Computed values

MgCoTeO6 (space group P-31c, no. 163) (at 600 K) was studied in r2SCAN+U, where its phonon thermal conductivity in the a direction inside one 100 nm grain equals 3.8 W/m-K, its lattice contribution to the thermal conductivity along b within one grain of size 100 nm equals 3.8 W/m-K and its κL along c in a single 100 nm grain equals 2.0 W/m-K.

LaGaTe2 (space group P21/m) (at 300 K) was studied in r2SCAN+rVV10, where its phonon thermal conductivity in the a direction inside one 100 nm grain equals 0.77 W/m-K, its lattice contribution to the thermal conductivity along b within one grain of size 100 nm equals 0.75 W/m-K and its κL along c in a single 100 nm grain equals 0.79 W/m-K.

InS (indium monosulfide) (space group R3m, no. 160) (at 600 K) was studied in r2SCAN+rVV10, where its phonon thermal conductivity in the a direction inside one 100 nm grain equals 4.5 W/m-K, its lattice contribution to the thermal conductivity along b within one grain of size 100 nm equals 4.5 W/m-K and its κL along c in a single 100 nm grain equals 0.59 W/m-K.

Mg2Al2Te2Se3 (space group P-3m1, no. 164) (at 300 K) was studied in r2SCAN+rVV10, where its phonon thermal conductivity in the a direction inside one 100 nm grain equals 3.4 W/m-K, its lattice contribution to the thermal conductivity along b within one grain of size 100 nm equals 3.4 W/m-K and its κL along c in a single 100 nm grain equals 0.43 W/m-K.

Ni2MnGeO6 (space group R3) (at 300 K) was studied in r2SCAN+U, where its phonon thermal conductivity in the a direction inside one 100 nm grain equals 9.5 W/m-K, its lattice contribution to the thermal conductivity along b within one grain of size 100 nm equals 9.5 W/m-K and its κL along c in a single 100 nm grain equals 9.1 W/m-K.

Within r2SCAN+rVV10, Ge3AsP2 (space group C2/m, no. 12) (at 300 K) is found to have a phonon thermal conductivity in the a direction inside one 100 nm grain of 2.7 W/m-K, a lattice contribution to the thermal conductivity along b within one grain of size 100 nm of 18 W/m-K and a κL along c in a single 100 nm grain of 3.9 W/m-K.

Within DFT (r2SCAN), YSb3O9 (space group P21/m, no. 11) (at 300 K) is found to have a phonon thermal conductivity in the a direction inside one 100 nm grain of 6.7 W/m-K, a lattice contribution to the thermal conductivity along b within one grain of size 100 nm of 9.3 W/m-K and a κL along c in a single 100 nm grain of 6.1 W/m-K.

Within r2SCAN+rVV10, Cu2HgSnTeSe3 (space group Cm, no. 8) (at 300 K) is found to have a phonon thermal conductivity in the a direction inside one 100 nm grain of 1.2 W/m-K, a lattice contribution to the thermal conductivity along b within one grain of size 100 nm of 1.1 W/m-K and a κL along c in a single 100 nm grain of 0.91 W/m-K.